Simulation summary

## tetragonal Ta₃W₂Ru (110) (P4/mmm), 6.8 Å film
r2SCAN+SOC results
remark: doubtful: it includes the strain energy of another functional's geometry
surface energy: 3.17 J/m²